{"formula": "HfS", "sg": "P63/mmc", "xc": "vdW-DF-cx", "calculated band gap [eV]": 0.00}